{"compound": "amorphous HfO2 with 6.7 × 10¹⁴ F atoms/cm²", "system": "reaction MoCl5 → MoCl4* + Cl* at a full inhibitor layer of butanethiol (bound by BuSH + F* → C4H9S* + HF; 4.2 per nm²), less one molecule per cell,, 1.19 nm² supercell, gas pressure 10 Pa", "method": "transition-state theory on optB88-vdW//r2SCAN+rVV10", "remark": "not checked against measurements; in the adsorbed product the ligand only bridges to the surface; one patch of a glass that a learned potential made; the product can fall back, so it assumes a further step that takes 1 s; the slab has a lower form; with estimated vibrations", "log10 of the site-normalized net reaction rate in s⁻¹ at 250 °C, with competing channels neglected": -9.4, "log10 of the site-normalized net reaction rate in s⁻¹ at 400 °C, with competing channels neglected": -10.3, "log10 of the site-normalized net reaction rate in s⁻¹ at 550 °C, with competing channels neglected": -10.8}